Calculated properties

HfMoN2 (P-6m2) by GGA-PBEsol (remark: without LO-TO splitting) => highest phonon wavenumber at q = 0 (without LO–TO splitting) 551 cm^-1
half-Heusler HfPtGe (F-43m) by GGA-PBEsol (remark: without LO-TO splitting) => highest phonon wavenumber at q = 0 (without LO–TO splitting) 184 cm^-1
TaSiN2 (P3m1) by GGA-PBE => calculated band-gap energy 0.00 eV
2H-CuYO2 by GGA-PBEsol (remark: without LO-TO splitting) => highest phonon wavenumber at q = 0 (without LO–TO splitting) 730 cm^-1
TiWC (P3m1) by PET-OMat-S (machine-learned potential) => average volume per atom 12.7 Å³ per atom
NaCl-type sodium bromide, 2 GPa by PBEsol+D3(BJ) => calculated band-gap energy 4.46 eV; vs observed: NaBr (NaCl structure, Fm-3m) at ambient pressure: band gap = 7.5 eV (approximate value)
hcp yttrium (P63/mmc) by GGA-PBEsol => bulk modulus K 42 GPa; vs observed: bulk modulus = 41 GPa (298 K)
Li2HI (P4/mmm) by vdW-DF-cx (remark: doubtful: the cell and its end members may not have kept one structure) => ΔE_mix vs. Fm-3m LiH and Fm-3m LiI 312.8 meV per atom